Calculations on the (0001) Ge2W2Mo3N4Te6S2 surface (No. 143) with DFT (r2SCAN) yield a surface energy of 0.02 J/m2.
With isotropic Eliashberg theory in r2SCAN, we obtain for TiV2C3 (No. 164) (spin-orbit: if heavy) a superconducting temperature by isotropic Eliashberg theory of 13.6 K.
With r2SCANh, we obtain for BiTa3O10 (Pmm2) a calculated least direct gap of 1.37 eV, a density of 7.63 g/cm³ and an energy above competing phases of 152 meV/atom.
With hybrid DFT (HSE06), we obtain for Mg4CuAg3Sb4 (No. 121) a free path beyond which half of the heat is carried at 300 K by the Boltzmann equation in HSE06 of 33.3 nm and a share of the heat-carrying phonons' scattering that is by four-phonon collisions at 300 K by the Boltzmann equation in HSE06 of 15.2 %.
Calculations on AlTa4S8 (No. 216) with r2SCAN+rVV10 yield a volume of 18.9 Å³/atom.
Calculations on HgGa2O4 (No. 62) with hybrid DFT (HSE06) yield a calculated least direct gap of 3.24 eV.
Calculations on CsSbTeO6 (No. 74) (temperature: 300, bands: hse06, carriers: electrons, doping: 19) with AMSET (r2SCAN's bands fitted to HSE06's, with spin-orbit coupling) yield a mobility of electrons at 300 K by AMSET of 77 cm²/(V s), a mobility of electrons at 300 K by AMSET along the second-best axis of 78 cm²/(V s), a share of polar phonons in the pure crystal's scattering of electrons at 300 K of 97 %, a rate at which polar phonons scatter electrons in the pure crystal at 300 K of 76.4 per ps, a mobility with 10¹⁹ electrons per cm³ at 300 K by AMSET of 100 cm²/(V s) and a conductivity with 10¹⁹ electrons per cm³ at 300 K by AMSET of 161 S/cm.
Calculations on RbMn4O8 (No. 12) with hybrid DFT (HSE06) yield a calculated least direct gap of 2.26 eV.
Calculations on the (10-1) surface of PbHgS (P21/m) with r2SCAN+rVV10 yield an ionization potential of 4.25 eV.
Calculations on Ta3Te4 (P63/m) with r2SCAN, from the Fermi surface yield a mean plasma frequency of 1.95 eV.
With DFT (r2SCAN), we obtain for RuCu7H6 (Fm-3m) a calculated band gap of 0.00 eV.
Calculations on the (001) Tc2GaAlSi2 surface (No. 99) with DFT (r2SCAN) (remark: may be polar) yield a surface energy of 1.76 J/m2.
With hybrid DFT (HSE06), we obtain for IrSnP (Pmn21) a volume of 17.8 Å³/atom.
Calculations on KUS3 (No. 194) with hybrid DFT (HSE06) yield a calculated least direct gap of 1.69 eV and a calculated band gap with spin-orbit coupling of 1.57 eV.
Calculations on Sc4AsSe3 (No. 139) with DFT (r2SCAN) yield a resistivity at 300 K of a square wire 8 nm wide in r2SCAN, with any correction for spin-orbit coupling of 30.4 μΩ cm, a Drude lifetime of the electrons at 300 K in r2SCAN, with any correction for spin-orbit coupling of 8.2 fs, a phonon-limited resistivity at 77 K by Ziman's formula in r2SCAN, with any correction for spin-orbit coupling of 4.07 μΩ cm, a plasma energy in r2SCAN, with any correction for spin-orbit coupling of 4.63 eV, a rise of the phonon-limited resistivity with temperature at 300 K in r2SCAN, with any correction for spin-orbit coupling of 0.364 % per K and a ratio of the highest to the lowest resistivity by direction of 2.51.
With r2SCAN+rVV10, we obtain for Si3As4O12 (No. 220) a density of 3.66 g/cm³ and a cohesive energy of 5.27 eV/atom.
Calculations on Sr2Ir3O8 (No. 12) with DFT (r2SCAN) yield a bulk modulus of 129 GPa.
With DFT (r2SCAN), we obtain for AlB2-type ScB2 a mean linear thermal expansion at 300 K in the full quasi-harmonic approximation by r2SCAN of 6.1 10⁻⁶/K and a share of the positive part of the expansion at 300 K that modes with a negative Grüneisen parameter cancel, by r2SCAN of 0.00 %. Experiment gives it a linear thermal expansion coefficient of 7.1 10⁻⁶/K (293 to 873 K, average over directions).
Calculations on the (10-17) surface of Mo4N3H (P63/mmc) with DFT (PBEsol) yield a surface energy of 2.54 J/m2.
With DFT (r2SCAN), we obtain for LaCo2Ga (No. 51) (remark: the magnetic order is undecided) a largest atomic moment of 1.77 μB, a magnetisation of 0.00 T, a size of the spin polarisation at Fermi level of 0.00 % and a lead of parallel spins over the best other order of -1 meV per magnetic atom.
With DFT (PBEsol), we obtain for Zr5MoN (No. 227) a bulk modulus of 141 GPa.
With DFT (r2SCAN), we obtain for MnCmO3 (No. 62) a shear modulus of 66 GPa and a Young's modulus of 173 GPa.
With r2SCAN+rVV10, we obtain for the (110) surface of CuAuAs2Te2 (P21/c) a surface energy of 0.41 J/m2.
Calculations on MgNiPd2O6 (No. 65) with r2SCAN+U yield a bulk modulus of 206 GPa.
Calculations on PdO2 (P-3m1) with DFT (r2SCAN) yield a density of 6.49 g/cm³, an energy above competing phases of 17 meV/atom and a cohesive energy of 3.69 eV/atom. As measured, PdO2 (rutile, P42/mnm) has a density of 7.44 g/cm³ (powder, pycnometric).
Calculations on the (001) Po5Te4I surface (No. 12) with r2SCAN+rVV10 yield a work function of 5.35 eV.
With r2SCAN+DMFT at 600 K with no U on the anions, we obtain for MgNi9Ge2AsO16 (R-3m) (double counting: following, bands: r2scan, kelvin: 600, wavelength: 5000) a paramagnet's gap in DMFT's optics of 0.0 eV, a reflectance at 5000 nm by DMFT of 89 %, an absorption coefficient at 5000 nm by DMFT of 18.6 per μm, a weight of the conductivity under 0.5 eV by DMFT, as a share of the bands' of 22 %, a solar absorptance of a metal's flat surface by DMFT of 86 % and a daylight transmittance of a metal's 10 nm film by DMFT of 94 %.
With Boltzmann equation in r2SCAN, we obtain for MoSi2 (Pnma) (remark: without scattering by electrons; metallic, and in good metals electrons carry most of the heat; the lattice part leaves out scattering by electrons, so may be too high) a ratio of the best direction's lattice thermal conductivity to the worst's at 300 K by the Boltzmann equation in r2SCAN of 1.29, a lattice thermal conductivity in its worst direction at 300 K by the Boltzmann equation in r2SCAN of 27.61 W/(m K) and a mean lattice thermal conductivity in r2SCAN at 300 K of 32.5 W/(m K). Measurements on MoSi2 (I4/mmm) find a thermal conductivity of 48.74 W/(m K) (293 K).
Calculations on Ra6Pt2TlBi (No. 38) (spin-orbit: if heavy) with Eliashberg theory (on r2SCAN's linear response, with PBEsol's spin-orbit correction) yield a superconducting temperature by isotropic Eliashberg theory in r2SCAN, with any correction for spin-orbit coupling of 0.0 K, a superconducting temperature by anisotropic Eliashberg theory in r2SCAN, with any correction for spin-orbit coupling of 0.0 K, an electron-phonon coupling λ in r2SCAN, with any correction for spin-orbit coupling of 0.17, a logarithmic mean energy of the phonons that couple in r2SCAN, with any correction for spin-orbit coupling of 5.2 meV, a Sommerfeld coefficient γ in r2SCAN, with any correction for spin-orbit coupling of 8.70 mJ/(mol K²) and a product of λ and the phonons' mean square energy of 6 meV².
With hybrid DFT (HSE06), we obtain for RuTeSe (No. 198) a formation energy of -0.60 eV/atom.
Calculations on Ba3Nb4O12 (No. 229) (spin-orbit: if heavy) with DFT (r2SCAN) yield a logarithmic mean energy of the phonons that couple in r2SCAN, with any correction for spin-orbit coupling of 39.1 meV and a product of λ and the phonons' mean square energy in r2SCAN, with any correction for spin-orbit coupling of 493 meV².
Calculations on the (013) CsBiUO6 surface (No. 74) with DFT (r2SCAN) (remark: may be polar) yield a surface energy of 0.68 J/m2.